DFT results

1. O_i in amorphous In$_2$O$_3$, charge 0, as a peroxide ion, with O bonded to In at 2.17 Å, In at 2.46 Å, In at 2.46 Å, and O bonded to In at 2.12 Å, In at 2.22 Å: DFT (r2SCAN) (remark: a learned potential made the glass) distance between the two bonded oxygen atoms 1.496 Å, highest harmonic frequency from a partial Hessian of the defect atoms only 858 cm-1, average Bader charge of those O atoms -0.72 e
2. reaction GeH(SiH$_3$)$_2$-H + F⁻ (Ge-H cleavage, aqueous, SiGe cluster model), with 3 extra water molecules treated explicitly, 1 mol L⁻¹ etchant, direct pathway involving no adduct: ωB97M-V/C-PCM//B3LYP-D4 (remark: this method missed its lab check; ωB97M-V's barriers for Ge and SiGe are far above those from measured etch rates) overall free-energy barrier ΔG‡ (25 °C, largest climb from the reactants or any earlier minimum) 183.2 kJ/mol, per-bond log10 TST rate (rate in s⁻¹) for 1 M etchant at T = 25 °C -19.3
3. HNMe2 adsorbed on fluorinated rutile SnO2(110), with 4.7 terminal F and 4.7 bridging F per nm², molecular adsorption, coverage 0.78 nm⁻²: r²SCAN+rVV10 (remark: the gap nearly closes, so it's sensitive to the cell and method) minimum H-bond length, adsorbate N-H···F (H···acceptor distance) 2.02 Å, maximum change in C–N bond length upon adsorption -0.026 Å, maximum change in N–H bond length upon adsorption 0.010 Å
4. InGaZnO$_4$ (P2/m, No. 10), substitutional Cr impurity at the Ga site (Cr$_\text{Ga}$), Ga and Zn ordered in rows, charge +2, spin 1/2, about Cs symmetry, nucleus: O with 1 Cr at 1.76 Å, 1 Ga at 2.02 Å and 1 Zn at 2.12 Å, 1.76 Å from the atom with the most spin, mean of 2 alike: r²SCAN on HSE06 geometries nuclear quadrupole coupling constant of ¹⁷O 5.61 MHz, atomic spin population (Voronoi partitioning) 0.031 electrons